Q: What does RPBE give for Mo substituting for Ti at the (113) twin boundary in C54 TiSi2 (1.4 solute atoms per nm², with a the shortest axis and c the longest) (remark: not checked against measurements; the solute's site lies off the boundary plane)?
A: The ΔE_seg, most stable site, referenced to the like site in bulk TiSi2 (negative for binding) is -0.05 eV.